DFT results

Calculations on the pre-reaction complex of the gas-phase protolysis MoO2Cl2 + CH3CH2OH → MoO2(CH3CH2O)Cl + HCl (total electron spin 0) with PBE0-D3(BJ)//ωB97X-D3(BJ) (remark: not checked against measurements) yield a H_rel (298 K, separated reactants as zero) of -44.6 kJ/mol.

With r2SCAN+rVV10, we obtain for the reaction NMe2* + H* → HNMe2 (ligand's removal by adsorbed hydrogen; following HNMe2 → NMe2* + H*) on clean Ta(110) (surface cell area 1.23 nm²) (remark: not checked against measurements) an E_act of 1.99 eV, an E_a,rev (from adsorbed products) of 0.72 eV and an overall energy barrier including desorption (largest rise from any state to a later one) of 2.71 eV.

Calculations on AlH(CH3)2* → Al(CH3)2* + H* on NiAl(110), Al/Ni termination, 2.4 OCH(CH3)CH2NMe2 per nm² precoverage (1.64 nm² cell, dmap: 1-dimethylamino-2-propoxide) with r2SCAN+rVV10//rev-vdW-DF2 (remark: this method puts whole depositions too far uphill; the layer rearranges into a higher form than its reference, and a lower one may exist; an adsorbed state may be short-lived; the layer rearranges into a lower form than its reference; the layer has a lower arrangement that the search missed) yield an energy change of the surface reaction, each species adsorbed on its own of -0.09 eV.

Calculations on the N-Y pair (N_O–Y_Zr) in m-O2Zr (lowest-energy structure taken separately for each charge) with HSE06 (remark: the supercell may bias an open shell's anisotropy; not checked against measurements) yield a P_min (q = +3, E_F at VBM), lowest principal value of the elastic dipole tensor P_ij (P > 0 for expansion) of 10.6 eV, an elastic dipole P_mid (intermediate eigenvalue, positive for outward expansion of the crystal), charge +3, E_F = VBM of 12.4 eV and an elastic dipole tensor, max. principal value (q = +3, E_F at VBM, > 0 for expansion) of 22.6 eV.

Calculations on Co on Sc's site in cubic Sc2O3 in Ia-3 (on the 8a site with 6 O neighbours at a mean 2.12 Å) with HSE06 (remark: less sure for a partly filled d or f shell; a charge may not be stable; the carriers may be the host's own; the host's gap may be too narrow; this method missed its lab check) yield an E(+4/+3) - E_VBM of 0.11 eV, an E_CBM - E(+4/+3) of 5.61 eV, an E(+3/+1) - E_VBM of 0.13 eV and an E_CBM - E(+3/+1) of 5.58 eV.

With B3LYP-D4/C-PCM, we obtain for aqueous-phase acidic hydrolysis of the silicon–nitrogen bond by H3O⁺ in silicon nitride modeled as the Si(NH2)3-NH2 cluster (associative pathway, 2 additional explicit waters, etchant concentration 1 mol/L) (remark: this method missed its lab check; ωB97M-V's Si-N barriers are far below those from measured etch rates) a free energy rise between the two structures that determine the ωB97M-V barrier (25 °C) of 26.6 kJ/mol.

Calculations on O hopping between interstitial positions in RuTi in Pm-3m (p(O2) = 1 bar, dilute-solution approximation, compound formation neglected) with RPBE + harmonic transition-state theory on rescaled r2SCAN geometries and vibrations (remark: not checked against measurements; beyond the dilute limit, so only a formal value) yield a log₁₀ of the permeability Φ (atoms m⁻¹ s⁻¹) at 100 °C of 9.8, a log₁₀ of the permeability Φ (atoms m⁻¹ s⁻¹) at 400 °C of 13.5 and a log₁₀ of the permeability Φ (atoms m⁻¹ s⁻¹) at 800 °C of 15.4.

With r2SCAN with HSE06 band edges, we obtain for interstitial Pd in alpha-O2Te (remark: a lower state may be missing; a further charge may be stable) a q_max (stable charge states) of 4 e and a lower end of the stable charge-state range of 0.00 e.